r2SCAN+rVV10 run on Mo adatom on pseudomorphic 2 ML Ru/Cu(111) (remark: this method missed its lab check on metal adatoms; the adatom is partly embedded, or the surface buckles under it; probably depends on the cell's size; the slab's magnetism may be an artefact; the added element's arrangement is assumed) finished: Eb of the adatom relative to the free atom (negative = bound) = -7.030 eV
DFT-r2SCAN run on Ge-site-doped SiGe (F-43m) with 3.7×10²⁰ Ga atoms per cm³ (1.56% of that sublattice), ordered alloy, periodic array of neutral dopants, at the undoped r2SCAN lattice, no spin-orbit coupling (remark: not checked against measurements) finished: Fermi energy measured down from the top of the valence band in the dopant-free host with as many holes and a uniform neutralizing background = 0.190 eV
ωB97M-V//ωB97X-D3(BJ) run on gaseous GeI, name: iodogermylidyne radical finished: Ge(4p) character of the hole left by vertical ionisation = 83 %, I(5p) character of the hole left by vertical ionisation = 13 %, √⟨r²⟩ of the orbital emptied upon vertical ionization = 1.9 Å
ωB97M-V/SMD//B3LYP-D4 with no outer waters run on aqueous species Fe(NO3)2(H2O)4⁺, octahedral, sextet, ligand bound by 2 O; ligand, in any protonation state: nitrate finished: lowest Wiberg bond order from Fe to the ligand's O = 0.32, highest Wiberg bond order from Fe to the ligand's O = 0.33, smallest WBI between Fe and a coordinated water molecule = 0.23, largest Fe–water Wiberg bond order = 0.27
r2SCAN+rVV10 run on O vacancy near the interface of an amorphous HfO2 layer on a MoS2 monolayer, 3.1 Å into the amorphous HfO2 from interface 1, at a site bonded to 3 Hf, Fermi level at the VBM of monolayer MoS2, against O2 molecules (remark: one site in one model; not checked against measurements) finished: formation energy (q = +1) = 3.86 eV
scalar-relativistic ωB97M-V run on an isolated pair of neutral F and Pt atoms, lowest electronic state found, relative to the separate atoms (remark: not checked against measurements; lacks spin-orbit coupling, which matters here) finished: energy relative to the separated atoms at R = 1.4 Å = 3.699 eV, energy relative to the separated atoms at R = 1.5 Å = 0.044 eV, energy relative to the separated atoms at R = 1.6 Å = -1.957 eV
r2SCAN ΔSCF run on c-In2O3, (N_O–H_i) defect complex, charge 0, atom: N with 1 H at 1.03 Å, 4 In at 2.16 to 2.49 Å and 1 O at 2.79 Å, part of the defect (remark: such values missed their lab check) finished: ΔEB(N 1s) relative to N_O (q = -1) = 1.56 eV, initial-state component of the N 1s XPS chemical shift, referenced to nitrogen substituting for oxygen in the -1 charge state = 1.01 eV, N 1s XPS shift due to final-state effects (referenced to nitrogen substituting for oxygen in the -1 charge state) = 0.55 eV
DFT (LDA) run on TiO2 in its anatase form, (101) film at -1% biaxial strain, space group C2/m (remark: not checked against measurements) finished: strain energy with respect to the stress-free structure = 6.1 meV per formula unit, average in-plane stress σ_avg (> 0 for tension) = -3.0 GPa
HISS run on H_i close to the Si(110)–SiO2 boundary, 0.0 Å into the Si from interface 2, bonded to 1 O at charge +1, bonded to 1 Si at charge -1 (remark: one site in one model; a metastable level in HSE06; a charge may be bound only by the small cell; its depth differs with its charge; the same calculation in HSE06 missed its lab check) finished: (+1/0) charge transition level above the Si VBM = 1.38 eV
transition-state theory on ωB97M-V//r2SCAN+rVV10 run on a-SiO2 with a surface OH coverage of 4.1 per nm², tricarbonyl(cycloheptatriene)molybdenum adsorbed, 1.45 nm² cell, gas at 10 Pa (remark: not checked against measurements; one patch of a glass that a learned potential made; the slab has a lower form) finished: base-10 logarithm of the equilibrium fractional coverage of the intact adsorbate at 250 °C, without reactions = -5.0
RPBE ΔSCF on r2SCAN+rVV10 geometries run on pristine RuAl (110) facet, surface Ru atom (bonded to 6 Al and 4 Ru, and to F of the adsorbate; level with the adsorbate-free surface's top heavy atom) beside reacted XeF2 (split into Xe (on Ru), F (on Al) and F (on Al and Ru)), coverage 1.00 per nm² (remark: its lab check passed, but had no case like this; its calibration, in a metal, may not carry over; other products may be lower) finished: Ru 3d5/2 core-electron binding energy (CEBE) from EF on a scale anchored to one measured line = 278.56 eV
ωB97M-V//ωB97X-D3(BJ) run on loss of NH2⁺ from gaseous TiF3(NH2)⁺ to leave neutral TiF3 (remark: not checked against measurements) finished: 0 K dissociation energy = 4.39 eV
transition-state theory on rev-vdW-DF2//r2SCAN+rVV10 run on Mo(110) (clean surface), reaction GaCl3 → GaCl2* + Cl* at a full inhibitor layer of butanethiol (bound by BuSH → C4H9S* + ½ H2; 5.9 per nm²), less one molecule per cell,, 1.54 nm² cell, gas at 10 Pa (remark: not checked against measurements; from a constrained structure, not a true saddle; other bonds change too; the inhibitors move aside, over an unknown barrier; the top may be a constrained point on the way into the layer; with estimated vibrations) finished: log10(k_−1/s⁻¹) for the reverse step at 250 °C = -9.1
RPBE//rev-vdW-DF2 run on adlayer of Cp on Si-terminated tetragonal MoSi2(112), 1.65 nm² cell (remark: not checked against measurements) finished: average formation energy per adsorbate at a coverage of 0.6 nm⁻², relative to gas-phase CH4 and H2 = 6.48 eV, average formation energy per adsorbate at a coverage of 1.2 nm⁻², relative to gas-phase CH4 and H2 = 6.51 eV, average formation energy per adsorbate at a coverage of 1.8 nm⁻², relative to gas-phase CH4 and H2 = 6.57 eV, average formation energy per adsorbate at a coverage of 2.4 nm⁻², relative to gas-phase CH4 and H2 = 6.58 eV, average formation energy per adsorbate at a coverage of 3.0 nm⁻², relative to gas-phase CH4 and H2 = 6.51 eV, average formation energy per adsorbate at a coverage of 3.6 nm⁻², relative to gas-phase CH4 and H2 = 6.62 eV
HSE06 ΔSCF on r2SCAN geometries run on monoclinic ZrO2 in P21/c, Al on Zr's site next to a vacancy of O, charge +1, on the O site with 3 Zr at 2.05 to 2.16 Å, atom: Zr with 6 O at 2.04 to 2.22 Å, 2.3 Å from the defect (remark: such values missed their lab check, which had only other elements) finished: Zr 3d binding energy shift with respect to the pristine bulk = 0.37 eV
rev-vdW-DF2 run on CH3C(C)O* -> CH3CC* + O* on RhSi(011) with the MnP structure, Si-terminated, in the b < a < c setting (remark: this method missed its lab check) finished: activation energy from the adsorbed reactant = 1.56 eV
DFT-r2SCAN run on amorphous ternary oxide containing gallium and zinc in a mole ratio of 1 to 5, O atom (bonded to 4 Zn; 3.15 Å from the defect) at an O vacancy (charge +2; the missing O was bonded to 1 Ga and 2 Zn; nearest metals Zn at 2.0 Å, Ga at 2.0 Å, Zn at 2.5 Å, Zn at 3.2 Å and Ga at 3.2 Å) (remark: not checked against measurements; a learned potential made the glass; without the cell's charged background, about 0.2 eV higher per unit of positive charge; with the core hole its sign may differ) finished: O 1s binding energy shift without final-state effects, relative to the O average in the defect-free film = 0.10 eV, initial-state O 1s core-level binding energy shift relative to the same atom in the defect-free structure = 0.24 eV
DFT-HSE06 run on Hf0.5Zr0.5O2:Yb (12.5 cat%) in the monoclinic P21/c phase with compensating V_O on 3.12% of sites, stress-free, one quasi-random Hf14Zr14Yb4O62 cell (remark: not checked against measurements; 4f levels left out) finished: computed band gap (counting any defect levels) = 5.18 eV
r2SCAN ΔSCF on r2SCAN+rVV10 geometries run on amorphous InGaZnO4 surface at a coverage of 6.9 OH per nm², surface Ga atom (bonded to 4 O, and to N of the adsorbate; 2.3 Å below the adsorbate-free surface's top heavy atom) beside intact adsorbed aniline, coverage 0.86 per nm² (remark: its lab check passed, but had no case like this; one small patch, and a learned potential made the glass; the surface is metastable, as it has a lower form) finished: XPS chemical shift of Ga 2p3/2 from the substrate component = 0.47 eV, Ga 2p3/2 initial-state shift vs. the substrate line = 0.38 eV, Ga 2p3/2 XPS shift due to final-state effects, measured from the substrate's own peak = 0.09 eV
ωB97M-V/SMD//B3LYP-D4 run on TS2 for aqueous Ge–Si hydrolysis of GeHF2-SiH3 (SiGe cluster model) by H2O, 3 further explicit waters, in pure water, associative path; at this point: Ge-Si breaks and H transfer finished: Wiberg bond index of the Ge–Si bond to the leaving group = 0.07, net atomic charge of the germanium centre from intrinsic atomic orbitals = 1.60 e, intrinsic atomic orbital (IAO) charge of the departing silicon = -0.21 e
PBE0-D3(BJ)//ωB97X-D3(BJ) run on the gas-phase dissociative electron attachment e⁻ + SnH2(C2H4) → SnH2⁻ + C2H4 (remark: not checked against measurements) finished: minimum energy thermochemically required for the reaction at 0 K = -0.60 eV
optB88-vdW//rev-vdW-DF2 run on the reaction SiH3SiH2SiH2* → SiH3SiH2* + SiH2* on Si-terminated PtSi(011) (axes b < a < c) (remark: the same calculation in rev-vdW-DF2 missed its lab check) finished: activation energy from the adsorbed reactant = 0.70 eV
LDA on r2SCAN+rVV10 geometries run on isolated slab of 6 cation layers cleaved from bulk α-Al2O3 (corundum, R-3c) along the (11-20) plane, indexed on a 4.8 × 4.8 × 13.0 Å cell, with 2 × (O replaced by NH) on each face per 36 Å² cell (remark: not checked against measurements; sensitive to the arrangement of H) finished: absolute vacuum-level difference between the two surfaces = 0.00 eV
a collision-limit estimate on ωB97M(2)//PBE0-D3(BJ) run on gas-phase reaction AlH2Me → AlH2 + Me (remark: not checked against measurements) finished: maximum possible log10 k∞ at 200 °C, k∞ in s⁻¹ = -20.8, maximum possible log10 k∞ at 300 °C, k∞ in s⁻¹ = -14.1, maximum possible log10 k∞ at 400 °C, k∞ in s⁻¹ = -9.4